First-principles data

[r2SCAN+rVV10] In2TeS2 (I41md): ΔE_f = -0.62 eV per atom
[DFT (r2SCAN)] Rb3AuSn4 (Pmmn): ΔE_f = -0.39 eV per atom
[r2SCAN+rVV10] MoRuP (Pnma), no spin: ΔE_f = -0.57 eV per atom
[r2SCAN+rVV10] BaZn2Si2O7 (Cmcm): ΔE_f = -2.72 eV per atom
[r2SCAN+rVV10] Ca4TiN4 (P-1): ΔE_f = -1.41 eV per atom
[DFT (r2SCAN)] LuNiGa4 (Cmcm): ΔE_f = -0.52 eV per atom
[DFT (LDA)] Zn15BeO16 (Cm): ΔE_f = -1.75 eV per atom
[r2SCAN+rVV10] Th3As4 (I-43d): ΔE_f = -1.57 eV per atom
[r2SCAN+rVV10] Ni4Cu5 (P-3m1): ΔE_f = 0.01 eV per atom
[DFT (r2SCAN)] Ta2Nb3Mo2 (I4/mmm): ΔE_f = -0.10 eV per atom
[DFT (r2SCAN)] Ba2CuZr3F20 (P1): ΔE_f = -3.56 eV per atom
[DFT (r2SCAN)] K2BeSe2 (Ibam): ΔE_f = -1.24 eV per atom